Computed values

Within r2SCAN+D3(BJ), CaS2C2O6F6 (space group R-3, #148) (-2.4% biaxial strain in the (0001) plane) (remark: doubtful: the pseudopotential, basis or grid may have caused an error) is found to have an elastic strain energy of 1.805 meV atom⁻¹ and an average in-plane stress (tensile positive) of -0.297 GPa.